- ZrNF (zirconium nitride fluoride) in F-43m, No. 216: GW (G₀W₀@PBE) calculated band gap 4.44 eV
- ordered Sn0.2Si0.8 in R3m, No. 160: DFT-r2SCAN calculated band gap 0.25 eV
- In3AlP3Sb in Pmm2, No. 25: DFT-HSE06 calculated band gap 1.31 eV
- CaTiO3 (calcium titanate) in Amm2, No. 38: GW (G₀W₀@PBE) calculated band gap 4.13 eV; vs experimental value: CaTiO3 (orthorhombic, Pnma): band gap 3.6 eV
- cubic perovskite lead titanate: optB88-vdW calculated band gap 1.58 eV
- MoSeTe in P63mc, No. 186, +1% biaxial strain in (0001), no Poisson relaxation: B3PW91 calculated band gap 1.42 eV
- TaW5 intermetallic in Cmmm, No. 65: SCAN calculated band gap 0.00 eV
- ordered Sn0.5Ge0.5Se in R-3m, No. 166, +1% (0001) biaxial strain: DFT (LDA) calculated band gap 0.00 eV